{"formula": "β-strontium cyanamide", "xc": "Slack's formula on r²SCAN+rVV10's elastic constants", "lattice thermal conductivity at 300 K by Slack's formula [W/(m K)]": 0.2}